Simulation summary

HfZrSe$_{4}$ in P$\bar{3}$m1, #164 (+1% biaxial strain in the (0001) plane) was studied in hybrid DFT (HSE06), where its calculated minimum vertical band gap equals 1.640 eV.

SnGe$_{3}$Si$_{2}$N$_{8}$ in Pm, #6 was studied in PBE+D3, where its calculated minimum vertical band gap equals 2.230 eV.

Within DFT (r2SCAN), Ba$_{3}$WS$_{6}$ in Fm$\bar{3}$m, #225 (at 4.5 GPa) is found to have a calculated minimum vertical band gap of 0.316 eV.

Within GLLB-SC, Tl$_{2}$Ga$_{2}$SeTe$_{3}$ in Fmm2, #42 is found to have a calculated minimum vertical band gap of 0.914 eV.